Calculated properties

We ran GGA-PBE on the (100) surface of Ru2GeSi (P21) (9.6 Å film) and found that its surface energy is 1.8 J/m².
When HgCd4Te3Se2 (No. 44) is calculated with GGA-PBEsol, the energy of mixing from Cd4HgTe5 and Cd4HgSe5 in the Imm2 structure is 10.73 meV/atom.